Computed values

Crystal & Space group & Case & Functional & Result & observed \\
\hline
Hf2TiAu2C2 & R-3m & - & DFT-r2SCAN & calculated band gap 0.00 eV & - \\
SnZrCa$_{2}$N$_{4}$(121) & P2/c & slab: large & the study of adsorption in HSE06 (starting from r2SCAN+D3's structures) & adsorption energy of CO by HSE06 -1.66 eV & - \\
chalcopyrite GaLiTe$_{2}$(110) & - & - & DFT-r2SCAN & ionization energy 5.83 eV & - \\
PdCu$_{27}$LuSr$_{13}$O$_{28}$ & P1 & - & B3LYP & volume 15.7 Å³ per atom & - \\
SbTe5 & C2 & - & r2SCAN+D4 & bulk modulus 17 GPa & - \\
Li60AgNb11O60 & P2/m & - & DFT-r2SCAN & magnetic moment 0.00 μB per atom & - \\
Sc$_{6}$TeO$_{12}$ & R-3 & - & DFT-r2SCAN & volume 11.4 Å³ per atom & - \\
PbAs$_{2}$O$_{6}$ & P-31m & - & HSEsol & calculated least direct gap 4.39 eV; calculated band gap with spin-orbit coupling 3.82 eV; density 6.75 g/cm³; energy above competing phases -84 meV/atom & density = 6.42 g/cm³ (288 K, specific gravity 15/15 C, crystalline salt) \\